r²SCAN+U gives CsCoF4 (P-62m, No. 189) a ΔHf of -2.5 eV per atom. r²SCAN linear response gives Mn2OSe (P4/mmm) (transition: Néel) a linear-response Curie–Weiss temperature ΘCW of -1404 K, a magnon band width W_mag (linear-response method) of 91 meV and a spin-wave speed c from linear-response exchange parameters of 33.7 km/s. r²SCAN+rVV10 gives PaAsTe (P4/nmm) an elastic shear modulus of 36 GPa and a Young's modulus of elasticity of 93 GPa. r²SCAN gives AuIn3Bi (P4/nmm) a mean atomic volume of 27 A^3/atom.